DFT results

Ga5N3As2 [C2] was studied in PET-MAD-S 1.6 (machine-learned potential), where its volume equals 15.2 Å³/atom.
Ti2PtNiAl2 [P-6m2] was studied in r²SCAN, where its calculated band gap equals 0.00 eV.